Simulation summary

CrPS3 (P31m, No. 157) by r²SCAN -> largest atomic moment 2.72 μB, magnetisation 0.00 T, lead of parallel spins over the best other order 0.0 meV per magnetic atom
Mn3RhRu2Si3 (Amm2, No. 38) by r²SCAN -> largest atomic moment 3.73 μB, magnetisation 1.19 T, size of the spin polarisation at Fermi level 37 %, lead of parallel spins over the best other order 114 meV per magnetic atom
Cr6In2S7Se5 (Imm2, No. 44) by r²SCAN -> largest atomic moment 2.81 μB
Co4P3Si (Pm, No. 6) by r²SCAN -> largest atomic moment 0.12 μB, magnetisation 0.05 T, size of the spin polarisation at Fermi level 37 %, lead of parallel spins over the best other order 2 meV per magnetic atom
Ga2Ge4Mn6Nb (P6/mmm, No. 191) by GGA-PBE -> largest atomic moment 2.07 μB, magnetisation 0.74 T, size of the spin polarisation at Fermi level 43 %, lead of parallel spins over the best other order 13 meV per magnetic atom
GdMgCo4 (F-43m) by r²SCAN -> largest atomic moment 7.32 μB, magnetisation 0.21 T, size of the spin polarisation at Fermi level 71 %, lead of parallel spins over the best other order -77 meV per magnetic atom
GaMnO6Sc2 (R3m, No. 160) by r²SCAN -> largest atomic moment 3.06 μB, magnetisation 0.00 T
NiPSe3 (C2/m, No. 12) by r2SCAN+rVV10 -> largest atomic moment 1.32 μB, magnetisation 0.00 T, lead of parallel spins over the best other order -63.2 meV per magnetic atom